Calculated properties

| crystal | space group | functional | result |
|---|---|---|---|
| C20H19F | P-1 | r2SCAN+rVV10 | average C Bader charge 0.01 e; average H Bader charge 0.03 e; average F Bader charge -0.70 e |
| C4H10Cl2GaN | P2_1/c, no. 14 | r2SCAN+rVV10 | average N Bader charge -1.29 e; average H Bader charge 0.06 e; average Ga Bader charge 1.66 e; average C Bader charge 0.07 e; average Cl Bader charge -0.61 e |
| Ba1 In1 Nd1 O4 | P2_1/c, no. 14 | r2SCAN meta-GGA | average Ba Bader charge 1.56 e; average Nd Bader charge 2.13 e; average In Bader charge 1.92 e; average O Bader charge -1.40 e |
| Ba2 Ca5 Sr4 | C2/m, no. 12 | r2SCAN meta-GGA | average Ba Bader charge 0.52 e; average Sr Bader charge 0.56 e |
| FeScF6 | Fm-3m | r2SCAN+U | average Fe Bader charge 2.20 e; average Sc Bader charge 2.29 e; average F Bader charge -0.75 e |
| B1 Ca2 Ni6 Si1 | R-3m, no. 166 | r2SCAN meta-GGA | average Ca Bader charge 1.36 e; average Ni Bader charge -0.36 e; average Si Bader charge -0.07 e; average B Bader charge -0.46 e |
| Ni15 O24 Ti4 | P-3m1, no. 164 | r2SCAN+U | average Ni Bader charge 1.35 e; average Ti Bader charge 2.28 e; average O Bader charge -1.22 e |
| H1 Na1 O7 Se2 Zn2 | Pnma, no. 62 | r2SCAN meta-GGA | average Na Bader charge 0.89 e; average Zn Bader charge 1.41 e; average H Bader charge 0.59 e; average Se Bader charge 2.04 e; average O Bader charge -1.20 e |
| Au2 Sb4 Sr3 Zn2 | P-3m1, no. 164 | r2SCAN+rVV10 | average Sr Bader charge 1.44 e; average Au Bader charge -0.91 e; average Zn Bader charge 0.36 e; average Sb Bader charge -0.81 e |
| Ir1 Mg3 | P6_3cm, no. 185 | r2SCAN meta-GGA | average Mg Bader charge 1.49 e; average Ir Bader charge -4.47 e |
| C5H16CdCl2O9P2 | P-1, no. 2 | r2SCAN+rVV10 | average Cd Bader charge 1.46 e; average H Bader charge 0.26 e; average C Bader charge 0.01 e; average P Bader charge 3.66 e; average O Bader charge -1.39 e; average Cl Bader charge -0.22 e |
| Ni2SbTe2 | P63/mmc | r2SCAN+rVV10 | average Ni Bader charge -0.09 e; average Sb Bader charge 0.36 e; average Te Bader charge -0.09 e |
| BiCr2WO8 | Cmmm | r2SCAN+U | average Bi Bader charge 2.31 e; average Cr Bader charge 1.94 e; average W Bader charge 3.18 e; average O Bader charge -1.17 e |
| Hf3Rh4Cu | Pmmm | r2SCAN meta-GGA | average Hf Bader charge 1.69 e; average Rh Bader charge -1.24 e; average Cu Bader charge -0.11 e |
| As1 Br1 Cd2 | I-42d, no. 122 | r2SCAN+rVV10 | average Cd Bader charge 0.66 e; average As Bader charge -0.72 e; average Br Bader charge -0.61 e |
| Mg2Ir5BeB2 | P4/mbm | r2SCAN meta-GGA | average Mg Bader charge 1.66 e; average Ir Bader charge -1.03 e; average Be Bader charge 1.57 e; average B Bader charge 0.14 e |